| formula | space group | system | theory | remark | isotropic ⁷³Ge hyperfine constant [MHz] | ⁷³Ge dipolar hyperfine constant T (A∥ = a_iso + 2T) [MHz] |
|---|---|---|---|---|---|---|
| diamond-cubic germanium | - | H_i–V_Ge center, at the measured lattice, charge -2, spin 1/2, about Cs symmetry, nucleus: Ge with 4 Ge at 2.45 to 2.49 Å, 4.31 Å from the atom with the most spin, mean of 2 alike | PBEsol on HSE06 geometries | probably depends on the cell's size; sensitive to the k-mesh; the isotropic part lacks core polarization | -6.74 | -1.76 |
| α-quartz germania | P3121 | Y_Ge–P_Ge center, charge +1, spin 1/2, about C1 symmetry, nucleus: Ge with 4 O at 1.73 to 1.81 Å, 1.81 Å from the atom with the most spin | HSE06 | a lower, rearranged state exists; the isotropic part lacks core polarization | 20.0 | 0.45 |